Relaxed structures from a DFT study of As on Al's site at the As core of the 90° Shockley partial in AlAs (F-43m)

They can include metastable forms and reference structures, such as a clean host or a free molecule. Learned potentials proposed many of the starting structures, and made any amorphous part.

The defect in the dipole's cell (Al287As289), relaxed in r2SCAN:
576
Lattice="19.6482 -19.728 0.0167 22.0094 19.728 -0.0284 0 0 16.0645" pbc="T T T"
As 15.677 -13.556 0.011
Al 18.005 -12.734 0.01
As 10.976 -10.263 0.017
As 17.975 -10.27 0.008
As 20.343 -6.982 0.005
As 27.234 -7.003 0
Al 22.664 -6.157 0.002
Al 29.542 -6.22 0.021
Al 8.612 -6.122 0.017
Al 15.72 -6.146 0.001
As 29.607 -3.751 0.018
As 8.519 -3.667 0.018
As 22.796 -3.693 0
Al 3.814 -2.864 0.009
Al 1.098 0.414 0.012
Al 7.93 0.401 0.037
As 35.472 2.833 0.01
As 21.199 2.881 -0.006
Al 23.526 3.719 -0.007
Al 37.798 3.71 -0.014
Al 16.689 3.758 -0.001
As 30.649 6.12 0.038
As 16.755 6.2 0.007
As 23.636 6.177 -0.001
Al 19.051 7.003 0.001
Al 25.965 6.993 0.005
Al 32.985 6.977 0.003
As 12.157 9.417 -0.011
As 19.068 9.454 0.007
As 25.999 9.456 0.001
Al 14.458 10.213 0.029
Al 21.367 10.284 -0.003
Al 28.326 10.283 0.012
As 21.324 12.743 -0.007
As 28.3 12.747 -0.006
Al 16.72 13.478 -0.002
Al 23.631 13.568 -0.011
As 23.511 16.027 -0.024
Al 18.883 16.827 -0.023
As 3.435 -0.418 0.07
Al 30.633 3.638 0.099
As 14.43 12.66 0.075
Al 31.922 -3.022 0.23
Al 13.98 0.613 0.251
As 32.476 -0.613 0.744
Al 11.655 0.603 1.358
As 34.778 -0.623 1.747
As 21.518 -10.32 1.92
As 12.261 -3.575 1.858
As 28.855 -0.473 1.943
Al 24.377 0.434 1.934
As 10.97 2.928 1.92
As 16.971 -16.847 2.014
Al 19.288 -16.02 2.016
As 19.169 -13.563 2.016
As 26.066 -13.528 1.989
Al 14.473 -12.761 2.019
Al 21.489 -12.769 2.01
As 14.45 -10.278 2.002
As 28.342 -10.281 1.995
Al 30.656 -9.53 2.009
Al 9.826 -9.395 2.034
Al 16.782 -9.45 2.002
Al 23.794 -9.441 2.005
As 30.644 -7.094 2.016
As 16.861 -6.98 2.022
As 23.797 -6.985 2.008
As 9.843 -6.904 2.023
Al 26.107 -6.183 2.004
Al 12.194 -6.058 1.952
Al 19.189 -6.131 1.998
As 5.031 -3.669 2.026
As 19.328 -3.672 2.009
As 26.202 -3.719 2.001
Al 35.15 -3.054 2.017
Al 21.674 -2.852 2.003
Al 28.507 -2.933 2.017
Al 14.705 -2.815 1.986
As 22.027 -0.402 1.985
Al 17.549 0.413 2.032
Al 39.317 0.429 1.968
As 4.227 2.865 1.998
As 17.771 2.873 2.007
As 24.697 2.883 1.991
Al 34.193 3.589 2.02
Al 20.072 3.708 2.008
Al 27.062 3.687 2.002
Al 6.49 3.751 1.962
Al 13.236 3.791 1.97
As 34.143 6.084 2.002
As 13.297 6.227 2.005
As 20.18 6.166 2.01
As 27.142 6.155 2.009
Al 8.716 7.006 1.956
Al 15.604 6.985 2.015
Al 22.487 7.002 2.009
As 15.613 9.429 2.033
As 22.522 9.464 2.008
As 29.513 9.452 2.021
Al 17.908 10.251 2.016
Al 24.839 10.292 2.008
As 17.867 12.705 2.017
As 24.811 12.756 2
Al 20.157 13.546 2.002
Al 27.132 13.596 2.004
As 20.036 16.005 1.987
Al 22.324 16.848 1.983
As 21.985 19.302 1.984
Al 32.934 -6.313 2.124
Al 7.358 -2.791 2.059
As 15.277 -0.421 2.064
Al 4.644 0.42 2.054
Al 29.486 6.967 2.05
As 7.023 -0.344 2.178
As 31.763 2.785 2.154
As 32.891 -3.875 2.266
Al 31.083 0.414 2.478
As 11.798 -0.389 3.675
Al 11.205 -2.759 3.928
As 38.11 -0.426 3.918
Al 27.712 0.426 3.898
Al 35.729 0.409 3.887
Al 9.867 3.779 3.949
As 20.44 -16.854 4.023
Al 22.746 -16.033 4.026
As 15.652 -13.593 4.023
As 22.634 -13.576 4.022
Al 17.977 -12.782 4.022
Al 24.933 -12.748 4.014
As 17.823 -10.351 4.019
As 10.987 -10.272 4.035
As 24.894 -10.294 4.016
Al 27.197 -9.498 4.008
Al 13.311 -9.398 4.014
As 20.292 -9.447 4.019
As 27.188 -7.057 4.015
As 13.339 -6.909 3.993
As 20.371 -6.83 4.014
Al 29.503 -6.343 4.024
Al 15.7 -6.121 4.026
Al 22.698 -6.12 4.014
Al 8.686 -6.005 4.034
As 29.494 -3.922 4.008
As 36.282 -3.776 4.049
As 15.806 -3.655 4.036
As 22.809 -3.668 4.01
As 8.716 -3.49 4.038
Al 3.793 -2.873 4.024
Al 25.122 -2.857 4.006
Al 18.187 -2.845 4.023
As 3.441 -0.422 4.016
As 25.413 -0.406 3.976
Al 1.122 0.421 3.997
Al 14.095 0.39 4.038
Al 20.924 0.426 4.027
As 28.217 2.848 4.033
As 35.435 2.846 4.009
As 14.327 2.862 3.964
As 21.213 2.879 4.012
As 7.564 3.011 3.997
Al 16.623 3.687 4.006
Al 23.54 3.715 4.004
Al 37.777 3.681 3.987
As 16.723 6.147 4.02
As 9.858 6.226 3.959
As 23.65 6.178 4.011
Al 12.156 7.01 4.008
Al 19.025 6.972 4.016
Al 25.978 7.005 4.014
Al 32.989 6.966 4.019
As 12.152 9.448 4.017
As 19.054 9.429 4.019
As 26.023 9.477 4.012
Al 14.465 10.203 4.047
Al 21.355 10.269 4.015
Al 28.353 10.324 4.021
As 21.315 12.729 4.009
As 28.361 12.81 4.007
Al 16.721 13.495 4.033
Al 23.621 13.558 4.005
As 23.497 16.016 3.993
Al 18.879 16.848 3.985
As 18.583 -0.404 4.08
As 30.647 6.114 4.082
As 14.448 12.64 4.092
Al 30.623 3.633 4.151
Al 31.704 -3.048 4.27
Al 8.046 0.612 4.271
As 31.192 -0.627 4.803
Al 10.368 0.6 5.381
As 28.881 -0.618 5.779
As 34.804 -0.486 5.931
Al 39.298 0.418 5.937
As 10.981 2.933 5.936
As 16.952 -16.857 6.024
Al 19.276 -16.031 6.031
As 19.161 -13.571 6.032
As 26.064 -13.527 6.038
Al 21.484 -12.78 6.037
Al 14.507 -12.722 6.032
As 14.467 -10.252 6.029
As 28.343 -10.28 6.019
Al 23.786 -9.453 6.029
Al 30.651 -9.509 6.044
Al 9.826 -9.399 6.042
Al 16.798 -9.442 6.041
As 16.874 -6.98 6.019
As 23.781 -6.999 6.025
As 9.842 -6.908 6.038
Al 26.092 -6.213 6.026
Al 12.191 -6.059 6.022
Al 19.2 -6.135 6.039
As 26.163 -3.76 6.022
As 5.008 -3.7 6.024
As 19.337 -3.68 6.029
As 12.252 -3.572 6.023
Al 28.471 -3.039 6.006
Al 35.125 -2.95 6.04
Al 21.681 -2.857 6.022
Al 7.323 -2.808 6.029
As 22.043 -0.411 6.029
Al 24.359 0.445 6.005
As 4.217 2.87 6.026
As 17.747 2.869 6.019
As 24.682 2.893 6.02
Al 13.268 3.722 5.981
Al 20.062 3.696 6.016
Al 27.033 3.71 6.02
Al 6.49 3.751 6.03
As 13.291 6.175 6.001
As 20.173 6.158 6.022
As 27.133 6.172 6.029
As 34.191 6.162 6.027
Al 8.718 7.001 5.98
Al 15.593 6.968 6.03
Al 22.484 6.991 6.018
As 22.518 9.453 6.021
As 29.508 9.467 6.036
Al 17.908 10.235 6.028
Al 24.835 10.279 6.019
As 17.876 12.687 6.029
As 24.801 12.74 6.012
Al 20.158 13.552 6.015
Al 27.121 13.573 6.01
As 20.036 16.015 5.997
Al 22.326 16.856 5.998
As 22.001 19.314 5.973
As 21.513 -10.332 6.123
As 30.642 -7.069 6.053
Al 32.943 -6.305 6.111
Al 14.666 -2.793 6.063
As 6.749 -0.411 6.103
Al 4.476 0.41 6.062
Al 17.38 0.422 6.073
Al 34.27 3.698 6.053
Al 29.474 6.989 6.066
As 15.61 9.416 6.052
As 32.908 -3.864 6.198
As 14.996 -0.347 6.186
As 31.94 2.834 6.176
Al 32.593 0.455 6.491
As 10.221 -0.406 7.681
Al 10.839 -2.784 7.936
Al 27.945 0.422 7.916
Al 35.961 0.398 7.888
As 20.431 -16.858 8.041
Al 22.736 -16.037 8.05
As 15.678 -13.556 8.042
As 22.637 -13.577 8.048
Al 18.006 -12.735 8.043
Al 24.924 -12.704 8.032
As 17.976 -10.27 8.038
As 24.916 -10.252 8.041
Al 27.224 -9.46 8.032
Al 13.309 -9.424 8.039
As 13.368 -6.951 8.009
As 20.344 -6.984 8.037
As 27.234 -7.003 8.036
Al 22.664 -6.158 8.035
Al 8.612 -6.123 8.049
Al 15.72 -6.146 8.03
As 36.277 -3.801 8.027
As 8.519 -3.667 8.05
As 15.853 -3.689 8.028
As 22.796 -3.694 8.032
Al 3.814 -2.863 8.041
Al 18.209 -2.853 8.04
Al 25.119 -2.863 8.023
As 18.585 -0.414 8.03
As 25.564 -0.416 7.953
As 38.262 -0.437 7.976
Al 1.099 0.414 8.046
Al 20.903 0.43 8.016
As 35.471 2.833 8.042
As 7.628 2.876 8.011
As 21.199 2.881 8.028
As 28.244 2.863 8.006
As 14.406 3.012 8.015
Al 23.526 3.719 8.027
Al 37.798 3.709 8.017
Al 9.884 3.762 7.951
Al 16.689 3.758 8.031
As 9.855 6.206 7.982
As 16.755 6.2 8.039
As 23.636 6.176 8.032
Al 12.161 6.977 8.011
Al 19.051 7.003 8.033
Al 25.965 6.993 8.038
Al 32.985 6.976 8.038
As 12.157 9.417 8.022
As 19.068 9.454 8.039
As 25.999 9.455 8.033
Al 21.367 10.284 8.029
Al 28.326 10.283 8.045
As 21.324 12.743 8.025
As 28.3 12.747 8.027
Al 16.72 13.479 8.031
Al 23.631 13.569 8.021
As 23.511 16.027 8.008
Al 18.883 16.827 8.01
As 10.977 -10.263 8.059
Al 20.296 -9.445 8.054
Al 29.542 -6.22 8.056
As 29.607 -3.75 8.052
As 3.435 -0.418 8.104
Al 7.93 0.401 8.07
Al 30.633 3.638 8.133
As 30.649 6.119 8.072
Al 14.458 10.213 8.061
As 14.43 12.66 8.107
Al 31.922 -3.022 8.264
Al 13.979 0.613 8.283
As 32.476 -0.613 8.779
Al 11.654 0.603 9.39
As 34.778 -0.618 9.784
As 12.26 -3.574 9.891
As 16.975 -16.842 10.045
Al 19.291 -16.015 10.05
As 19.173 -13.557 10.048
As 26.066 -13.528 10.023
Al 21.486 -12.739 10.046
As 14.473 -10.275 10.046
As 21.454 -10.278 10.049
As 28.347 -10.282 10.034
Al 30.66 -9.53 10.044
Al 16.812 -9.446 10.049
Al 23.762 -9.449 10.043
As 30.645 -7.094 10.049
As 23.791 -6.991 10.041
Al 19.196 -6.156 10.047
Al 26.101 -6.187 10.039
Al 12.194 -6.057 9.985
As 26.198 -3.723 10.033
Al 21.673 -2.858 10.036
Al 28.504 -2.934 10.05
Al 14.704 -2.815 10.019
As 28.853 -0.474 9.976
As 22.027 -0.407 10.019
Al 24.376 0.431 9.967
Al 39.319 0.433 10.001
As 4.229 2.862 10.035
As 10.971 2.929 9.951
As 17.769 2.876 10.041
As 24.697 2.88 10.024
Al 20.071 3.708 10.041
Al 27.061 3.685 10.036
Al 6.491 3.751 9.995
Al 13.236 3.791 10.002
As 34.148 6.087 10.036
As 13.297 6.227 10.037
As 20.179 6.167 10.042
As 27.141 6.153 10.042
Al 8.717 7.004 9.99
Al 15.604 6.986 10.046
Al 22.487 7.002 10.041
As 22.521 9.464 10.039
Al 17.909 10.251 10.047
Al 24.838 10.292 10.039
As 17.868 12.705 10.049
As 24.81 12.756 10.032
Al 20.157 13.546 10.034
Al 27.132 13.596 10.036
As 20.037 16.005 10.02
Al 22.325 16.848 10.015
As 21.986 19.303 10.017
Al 14.478 -12.757 10.052
Al 9.822 -9.395 10.07
As 16.858 -6.977 10.052
As 9.842 -6.903 10.056
As 5.031 -3.669 10.058
As 19.333 -3.693 10.051
Al 35.15 -3.051 10.051
Al 7.358 -2.792 10.091
As 15.275 -0.421 10.096
Al 4.645 0.418 10.088
Al 17.547 0.417 10.068
Al 34.197 3.591 10.053
Al 29.485 6.967 10.083
As 15.614 9.43 10.064
As 29.51 9.451 10.055
Al 32.935 -6.313 10.157
As 7.024 -0.345 10.211
As 31.765 2.785 10.188
As 32.892 -3.875 10.3
Al 31.081 0.414 10.511
As 11.797 -0.388 11.707
Al 27.705 0.418 11.931
Al 35.737 0.419 11.92
Al 24.929 -12.745 12.047
As 24.887 -10.292 12.048
Al 27.192 -9.499 12.04
Al 13.316 -9.397 12.046
As 27.187 -7.058 12.047
As 20.345 -6.992 12.049
As 13.339 -6.908 12.026
Al 22.661 -6.161 12.047
As 29.493 -3.922 12.041
As 22.789 -3.701 12.043
Al 25.107 -2.878 12.038
Al 11.203 -2.758 11.96
As 3.44 -0.425 12.048
As 25.405 -0.421 12.009
As 38.113 -0.424 11.95
Al 1.123 0.422 12.03
As 14.326 2.863 11.996
As 21.212 2.878 12.044
As 35.451 2.861 12.041
As 7.566 3.011 12.029
Al 16.621 3.691 12.039
Al 23.539 3.714 12.036
Al 37.795 3.703 12.019
Al 9.868 3.777 11.981
As 9.86 6.224 11.992
As 23.649 6.177 12.043
Al 12.157 7.009 12.04
Al 19.024 6.973 12.048
Al 25.977 7.005 12.046
As 12.157 9.447 12.05
As 26.02 9.477 12.044
Al 21.355 10.269 12.047
As 21.315 12.729 12.042
As 28.36 12.81 12.039
Al 23.621 13.558 12.038
As 23.497 16.015 12.025
Al 18.88 16.85 12.018
As 20.441 -16.852 12.055
Al 22.745 -16.026 12.059
As 15.677 -13.563 12.055
As 22.63 -13.569 12.054
Al 18.005 -12.738 12.054
As 10.99 -10.272 12.067
As 17.98 -10.276 12.052
Al 20.303 -9.454 12.051
Al 29.502 -6.344 12.056
Al 15.7 -6.121 12.058
Al 8.685 -6.004 12.066
As 36.284 -3.775 12.081
As 15.805 -3.654 12.068
As 8.715 -3.49 12.071
Al 3.793 -2.875 12.056
Al 18.188 -2.848 12.055
As 18.583 -0.406 12.112
Al 14.094 0.391 12.07
Al 20.923 0.424 12.059
As 28.214 2.842 12.065
As 16.722 6.149 12.053
As 30.648 6.113 12.114
Al 32.99 6.966 12.051
As 19.054 9.43 12.051
Al 14.469 10.203 12.08
Al 28.349 10.324 12.053
As 14.45 12.64 12.124
Al 16.722 13.495 12.065
Al 30.621 3.631 12.183
Al 31.703 -3.047 12.302
Al 8.046 0.611 12.304
As 31.19 -0.627 12.836
Al 10.367 0.599 13.413
As 28.878 -0.62 13.812
As 28.348 -10.282 14.045
Al 28.468 -3.041 14.038
As 34.806 -0.482 13.959
Al 24.359 0.442 14.036
Al 39.3 0.421 13.968
As 10.981 2.932 13.969
As 17.746 2.871 14.05
Al 13.268 3.722 14.014
Al 20.061 3.697 14.047
As 13.292 6.175 14.034
Al 8.719 7 14.011
As 24.8 12.74 14.044
Al 20.159 13.552 14.048
Al 27.121 13.573 14.042
As 20.037 16.015 14.029
Al 22.327 16.856 14.031
As 22.002 19.314 14.004
As 16.956 -16.852 14.057
Al 19.279 -16.026 14.062
As 19.164 -13.565 14.065
As 26.064 -13.528 14.069
Al 14.512 -12.718 14.063
Al 21.479 -12.747 14.063
As 21.445 -10.285 14.057
As 14.489 -10.249 14.051
Al 23.753 -9.459 14.054
Al 30.655 -9.509 14.074
Al 9.822 -9.399 14.071
Al 16.825 -9.438 14.058
As 30.644 -7.069 14.084
As 16.871 -6.976 14.054
As 23.776 -7.004 14.057
As 9.841 -6.907 14.07
Al 32.944 -6.304 14.143
Al 19.205 -6.156 14.055
Al 26.087 -6.216 14.057
Al 12.191 -6.057 14.054
As 26.159 -3.763 14.055
As 5.008 -3.701 14.056
As 19.342 -3.697 14.052
As 12.25 -3.571 14.054
Al 21.68 -2.863 14.053
Al 35.126 -2.947 14.07
Al 7.323 -2.809 14.062
Al 14.665 -2.792 14.094
As 6.749 -0.412 14.135
As 22.043 -0.415 14.059
Al 4.476 0.408 14.093
Al 17.378 0.426 14.101
As 4.219 2.868 14.053
As 24.681 2.891 14.052
Al 27.032 3.709 14.051
Al 34.274 3.7 14.084
Al 6.491 3.751 14.062
As 20.173 6.159 14.054
As 27.132 6.171 14.06
As 34.195 6.164 14.058
Al 15.593 6.969 14.063
Al 22.484 6.992 14.05
Al 29.473 6.989 14.097
As 15.611 9.417 14.086
As 22.518 9.453 14.053
As 29.505 9.467 14.066
Al 17.909 10.235 14.061
Al 24.834 10.279 14.052
As 17.877 12.686 14.061
As 32.91 -3.862 14.229
As 14.995 -0.347 14.217
As 31.943 2.836 14.207
Al 32.594 0.456 14.522
As 10.222 -0.406 15.713
Al 27.944 0.423 15.948
Al 35.961 0.399 15.919
As 13.367 -6.951 16.04
Al 10.839 -2.784 15.969
As 25.564 -0.416 15.985
As 38.262 -0.437 16.005
Al 20.903 0.43 16.044
As 7.629 2.876 16.043
As 28.244 2.863 16.037
As 14.407 3.013 16.048
Al 9.885 3.761 15.983
As 9.855 6.206 16.014
Al 12.161 6.976 16.043
As 20.431 -16.857 16.072
Al 22.735 -16.036 16.071
As 22.636 -13.576 16.064
Al 24.924 -12.704 16.063
As 24.914 -10.252 16.056
Al 27.224 -9.46 16.051
Al 13.308 -9.424 16.056
Al 20.294 -9.443 16.053
As 36.277 -3.801 16.056
As 15.853 -3.689 16.058
Al 18.208 -2.852 16.057
Al 25.119 -2.863 16.057
As 18.584 -0.413 16.054
